First-principles data

crystal, symmetry, system, theory, remark, result
cesium hexatantalate, I4/m, at T = 600 K, DFT (r2SCAN), -, frequency below which phonons contribute 50% of κ_L 23 cm⁻¹; frequency below which phonons contribute 90% of κ_L 403 cm⁻¹
YNbPt2Sn2, Pmn21, electrons, r²SCAN+SOC, "The undoped crystal's own electrons and holes change the coefficient by 10 μV/K or more up to 10¹⁸ per cm³ at 600 K and up to 10¹⁹ at 900 K, and the second set's often at heavier doping and lower temperature too. Those values hang on the gap, and on giving electrons and holes the same relaxation time. HSE06 gives these bands a gap of 0.93 eV", largest ratio of power factor to scattering time at 300 K 7.9 ×10¹⁰ W/(m K² s); largest ratio of power factor to scattering time at 600 K 20 ×10¹⁰ W/(m K² s); largest ratio of power factor to scattering time at 900 K 32 ×10¹⁰ W/(m K² s)
palladium sulfate, P4_2/m, -, DFT (r2SCAN), -, maximum phonon frequency 1164 cm⁻¹; mean phonon frequency 502 cm⁻¹; θ_D (from mean phonon frequency) 963 K; largest phonon DOS gap 285 cm⁻¹; zero-point energy 93.4 meV/atom; heat capacity per unit mass at constant volume and 298 K 0.471 J g⁻¹ K⁻¹
Bi2MgSrBa, Cmc2_1, -, r²SCAN+SOC, "The undoped crystal's own electrons and holes change the coefficient by 10 μV/K or more up to 10¹⁹ per cm³ at 600 K and up to 10¹⁹ at 900 K, and the second set's often at heavier doping and lower temperature too. Those values, of which some even have their sign reversed, hang on the gap, and on giving electrons and holes the same relaxation time. r2SCAN usually makes a gap too narrow. HSE06 gives these bands a gap of 0.32 eV", relaxation-time-normalized electrical conductivity of the undoped crystal parallel to the c axis at 300 K 0.0059 ×10¹⁸ per Ω m s; relaxation-time-normalized electrical conductivity of the undoped crystal parallel to the c axis at 600 K 0.19 ×10¹⁸ per Ω m s; relaxation-time-normalized electrical conductivity of the undoped crystal parallel to the c axis at 900 K 0.72 ×10¹⁸ per Ω m s
CsVBr3, P63/mmc, -, r²SCAN+U+rVV10, -, √⟨u_c²⟩ of Cs at 298 K 0.184 Å; √⟨u_⊥c²⟩ of Cs at 298 K 0.157 Å; √⟨u_c²⟩ of V at 298 K 0.123 Å; √⟨u_⊥c²⟩ of V at 298 K 0.119 Å; √⟨u_c²⟩ of Br at 298 K 0.141 Å; √⟨u_⊥c²⟩ of Br at 298 K 0.137 Å
SnGe4O9, C2, hole-type charge carriers, r²SCAN+SOC, -, thermopower at 900 K for a doping level of 1e+18 cm⁻³ 815 uV/K; thermopower at 900 K for a doping level of 1e+19 cm⁻³ 617 uV/K; thermopower at 900 K for a doping level of 1e+20 cm⁻³ 418 uV/K; thermopower at 900 K for a doping level of 1e+21 cm⁻³ 217 uV/K
BiCuZrS4, Imma, -, r²SCAN+SOC, "The undoped crystal's own electrons and holes change the coefficient by 10 μV/K or more up to 10¹⁹ per cm³ at 600 K and up to 10²⁰ at 900 K, and the second set's often at heavier doping and lower temperature too. Those values, of which some even have their sign reversed, hang on the gap, and on giving electrons and holes the same relaxation time. r2SCAN usually makes a gap too narrow. HSE06 gives these bands a gap of 0.87 eV", thermoelectric power of the undoped crystal at 300 K -142 uV/K; thermoelectric power of the undoped crystal at 600 K -87 uV/K; thermoelectric power of the undoped crystal at 900 K -108 uV/K
InLaTeO6, P-31c, -, DFT (r2SCAN), -, rms vibrational amplitude of lanthanum along a single axis at T = 298 K 0.080 Å; rms vibrational amplitude of indium along a single axis at T = 298 K 0.077 Å; rms vibrational amplitude of tellurium along a single axis at T = 298 K 0.064 Å; rms vibrational amplitude of oxygen along a single axis at T = 298 K 0.092 Å
AlCl4, C2/m, -, r²SCAN+rVV10, -, Al-projected ⟨ω_ph⟩ 309 cm⁻¹; Cl-projected ⟨ω_ph⟩ 187 cm⁻¹
ordered Mg0.5Zn0.5Se, I-42d, at T = 300 K, r²SCAN+rVV10, -, frequency below which phonons contribute 50% of κ_L 39 cm⁻¹; frequency below which phonons contribute 90% of κ_L 89 cm⁻¹
Ag2CdSiTe3Se, Cm, electrons, HSE06+SOC, -, largest ratio of power factor to scattering time at 300 K 2.9 ×10¹⁰ W/(m K² s); largest ratio of power factor to scattering time at 600 K 11 ×10¹⁰ W/(m K² s); largest ratio of power factor to scattering time at 900 K 23 ×10¹⁰ W/(m K² s)
9R-cesium nickel fluoride, -, -, r²SCAN+U and HSE06, -, static ε_r 6
CuGePS, R3m, holes, r²SCAN+SOC, "The undoped crystal's own electrons and holes change the coefficient by 10 μV/K or more up to 10¹⁹ per cm³ at 300 K, up to 10²⁰ at 600 K and up to 10²⁰ at 900 K, and the second set's often at heavier doping and lower temperature too. Those values, of which some even have their sign reversed, hang on the gap, and on giving electrons and holes the same relaxation time. r2SCAN usually makes a gap too narrow. HSE06 gives these bands a gap of 0.63 eV", thermopower at 900 K for a doping level of 1e+18 cm⁻³ -84 uV/K; thermopower at 900 K for a doping level of 1e+19 cm⁻³ -77 uV/K; thermopower at 900 K for a doping level of 1e+20 cm⁻³ -1 uV/K; thermopower at 900 K for a doping level of 1e+21 cm⁻³ 104 uV/K
PbSr4O5, I4, -, DFT (r2SCAN), without LO-TO splitting, highest-frequency Γ mode without LO–TO splitting 362 cm⁻¹
51R-silicon carbide, -, conduction electrons, r²SCAN+SOC, -, thermopower at 900 K for a doping level of 1e+18 cm⁻³ -578 uV/K; thermopower at 900 K for a doping level of 1e+19 cm⁻³ -380 uV/K; thermopower at 900 K for a doping level of 1e+20 cm⁻³ -194 uV/K; thermopower at 900 K for a doping level of 1e+21 cm⁻³ -107 uV/K
VCr3AlS8, R3m, at T = 600 K, DFT (r2SCAN), -, phonon thermal conductivity (κ_ph) 3.9 W m⁻¹ K⁻¹; lattice contribution to thermal conductivity in the isotopically pure limit 3.9 W m⁻¹ K⁻¹; phonon thermal conductivity for a grain size of 100 nm 2.6 W m⁻¹ K⁻¹; lattice contribution to the thermal diffusivity 1.8 mm²/s; isochoric heat capacity per unit volume 2.19 MJ/(m³ K); heat-capacity-weighted relative anharmonic linewidth (% of phonon frequency) 2.0